a-In–Ga–Zn–O with cation ratio In:Ga:Zn = 1:1:4, Zn atom (bonded to 4 O; 3.91 Å from the defect) at an O vacancy holding one H (charge +1; as H on metal; the missing O was bonded to 4 Zn; nearest metals Zn at 1.9 Å, Zn at 2.1 Å, Zn at 2.4 Å, Zn at 2.8 Å and Zn at 2.9 Å); r2SCAN meta-GGA (remark: such values missed their lab check; a learned potential made the glass); quadrupole coupling C_Q of ⁶⁷Zn -13.0 MHz; field-gradient asymmetry η 0.86
a-In–Ga–Zn–O with cation ratio In:Ga:Zn = 1:2:1, Zn atom (bonded to 4 O; 3.93 Å from the defect) at interstitial H (charge -1; as a hydroxyl; nearest metals Ga at 2.5 Å, Ga at 2.6 Å, Ga at 2.6 Å, Ga at 2.6 Å and In at 2.6 Å); r2SCAN meta-GGA (remark: such values missed their lab check; a learned potential made the glass; metals trap two of the electrons, and in HSE06 such forms are almost never as stable as charge +1); quadrupole coupling C_Q of ⁶⁷Zn -22.1 MHz; field-gradient asymmetry η 0.51
low-density amorphous InGaZnO4 (5.24 g/cm³), Zn atom (bonded to 4 O; 3.74 Å from the defect) at an O vacancy (charge 0; the missing O was bonded to 1 In, 1 Ga and 1 Zn; nearest metals In at 1.4 Å, Ga at 1.4 Å, Zn at 2.6 Å, Zn at 3.4 Å and Zn at 3.5 Å); LAK on r2SCAN geometries (remark: such values missed their lab check; a learned potential made the glass); quadrupole coupling C_Q of ⁶⁷Zn -17.2 MHz
a-In–Ga–Zn–O with cation ratio In:Ga:Zn = 1:1:2, Zn atom (bonded to 3 O; to 4 O without the defect; 1.61 Å from the defect) at an O vacancy (charge 0; the missing O was bonded to 1 Ga and 2 Zn; nearest metals Ga at 1.5 Å, Zn at 1.6 Å, Zn at 2.0 Å, Zn at 3.5 Å and Zn at 3.6 Å); HSE06 on r2SCAN geometries (remark: such values missed their lab check; a learned potential made the glass); quadrupole coupling C_Q of ⁶⁷Zn 18.9 MHz
amorphous In-Ga-Zn oxide (In:Ga:Zn = 2:1:1), Zn atom (bonded to 4 O; 2.33 Å from the defect) at interstitial H (charge -1; as a hydroxyl; nearest metals Zn at 2.3 Å, In at 2.6 Å, In at 2.7 Å, In at 3.0 Å and In at 3.0 Å); LAK on r2SCAN geometries (remark: such values missed their lab check; a learned potential made the glass; it may ionize in a larger cell; metals trap two of the electrons, and in HSE06 such forms are almost never as stable as charge +1); quadrupole coupling C_Q of ⁶⁷Zn -13.7 MHz
a-In–Ga–Zn–O with cation ratio In:Ga:Zn = 5:1:3, Zn atom (bonded to 4 O; to 5 O without the defect; 2.19 Å from the defect) at an O vacancy holding one H (charge +1; as H on metal; the missing O was bonded to 3 In and 1 Zn; nearest metals In at 2.0 Å, In at 2.2 Å, Zn at 2.2 Å, In at 2.7 Å and In at 3.5 Å); LAK on r2SCAN geometries (remark: such values missed their lab check; a learned potential made the glass); quadrupole coupling C_Q of ⁶⁷Zn 27.7 MHz
a-In–Ga–Zn–O with cation ratio In:Ga:Zn = 5:1:6, Zn atom (neighbours O at 1.91, 1.93, 1.97 and 2.33 Å; nearest metal Zn at 2.84 Å; 2.9 Å from the defect) at interstitial H (charge +1; as a hydroxyl; nearest metals Zn at 2.6 Å, In at 2.7 Å, In at 2.7 Å, In at 2.9 Å and Zn at 2.9 Å); HSE06 on r2SCAN geometries (remark: such values missed their lab check; a learned potential made the glass); quadrupole coupling C_Q of ⁶⁷Zn 31.7 MHz; field-gradient asymmetry η 0.77
a-In–Ga–Zn–O with cation ratio In:Ga:Zn = 1:3:6, Zn atom (bonded to 3 O; 2.79 Å from the defect) at interstitial H (charge +1; as a hydroxyl; nearest metals Ga at 2.4 Å, Zn at 2.6 Å, Zn at 2.7 Å, Zn at 2.8 Å and Ga at 3.2 Å); LAK on r2SCAN geometries (remark: such values missed their lab check; a learned potential made the glass); quadrupole coupling C_Q of ⁶⁷Zn 53.4 MHz
amorphous In-Zn oxide (In:Zn = 1:3), Zn atom (bonded to 4 O; 2.98 Å from the defect) at an O vacancy holding two H (charge 0; as two H on metals; the missing O was bonded to 3 In and 1 Zn; nearest metals In at 2.1 Å, Zn at 2.1 Å, In at 2.2 Å, In at 2.6 Å and Zn at 2.9 Å); LAK on r2SCAN geometries (remark: such values missed their lab check; a learned potential made the glass); quadrupole coupling C_Q of ⁶⁷Zn 13.9 MHz
a-In–Ga–Zn–O with cation ratio In:Ga:Zn = 4:1:1, Zn atom (bonded to 5 O; 3.15 Å from the defect) at interstitial H (charge -1; as a hydroxyl; nearest metals Ga at 2.5 Å, Zn at 2.7 Å, In at 2.7 Å, Zn at 3.1 Å and In at 3.2 Å); HSE06 on r2SCAN geometries (remark: such values missed their lab check; a learned potential made the glass; it may ionize in a larger cell; metals trap two of the electrons, and in HSE06 such forms are almost never as stable as charge +1); quadrupole coupling C_Q of ⁶⁷Zn -25.1 MHz
amorphous In-Zn-O with In:Zn = 1:1, Zn atom (bonded to 3 O; to 4 O without the defect; 3.63 Å from the defect) at an O vacancy holding one H (charge -1; as H on metal; the missing O was bonded to 2 In and 1 Zn; nearest metals In at 1.9 Å, Zn at 2.1 Å, In at 2.2 Å, In at 3.2 Å and Zn at 3.6 Å); HSE06 on r2SCAN geometries (remark: such values missed their lab check; a learned potential made the glass; the structure isn't a minimum in HSE06; it may ionize in a larger cell; metals trap two of the electrons, and in HSE06 such forms are almost never as stable as charge +1); quadrupole coupling C_Q of ⁶⁷Zn -24.3 MHz
a-In–Ga–Zn–O with cation ratio In:Ga:Zn = 1:3:2, Zn atom (bonded to 5 O; 3.73 Å from the defect) at interstitial H (charge -1; as a hydroxyl; nearest metals Ga at 2.4 Å, Zn at 2.6 Å, In at 2.9 Å, Zn at 3.0 Å and Zn at 3.0 Å); r2SCAN meta-GGA (remark: such values missed their lab check; a learned potential made the glass; metals trap two of the electrons, and in HSE06 such forms are almost never as stable as charge +1; includes a lasting rearrangement of the glass); quadrupole coupling C_Q of ⁶⁷Zn -17.2 MHz; field-gradient asymmetry η 0.72